Calculated properties

With r2SCAN, we obtain for a two-dimensional GeS monolayer with the SnS-type lattice (+4% strain in the ZZ direction, AC lattice constant fixed, relaxed from a polar geometry) (remark: not checked against measurements) a normal component of the 2D stress tensor along armchair (tension-positive convention) of 0.60 N/m and a 2D normal stress along the zigzag axis (tension positive, compression negative) of 1.76 N/m.